Computed values

crystal & space group & method & formation energy [eV/atom] \\
\hline
monoclinic S1 Te3 Ti3 & #11 & r2SCAN & -1.00 \\
monoclinic Ag2 Ba6 Pt1 Rh1 & #14 & r2SCAN & -0.36 \\
tetragonal Gd1 In6 La1 & #123 & r2SCAN & -0.56 \\
hexagonal Dy1 In1 Rh1 & #189 & r2SCAN & -0.86 \\
tetragonal Cu3 Pt4 Sn1 & #139 & r2SCAN & -0.30 \\
tetragonal Ba2 F2 Hg1 Te2 & #115 & r2SCAN+rVV10 & -2.49 \\
MgMn2(PO4)2 & P1 & r2SCAN+U & -2.57 \\
orthorhombic F1 In1 & #62 & r2SCAN+rVV10 & -1.82 \\
Rb2ReBr5F & I4mm & r2SCAN+rVV10 & -1.45 \\
monoclinic C10H12N6O & #15 & r2SCAN+rVV10 & 0.08 \\
tetragonal Mg1 Sn2 Sr1 & #123 & r2SCAN & -0.38 \\
monoclinic Al1 Ca2 F8 & #12 & r2SCAN & -3.67 \\
tetragonal Cu1 F6 Li1 Pd1 & #102 & r2SCAN & -1.97 \\
tetragonal Ca1 Ga2 Ni4 & #136 & r2SCAN & -0.34 \\
CaNi2Si3 & Cmcm & r2SCAN & -0.51 \\
Ba3Mg2Cu2Sb4 & P-3m1 & r2SCAN+rVV10 & -0.89 \\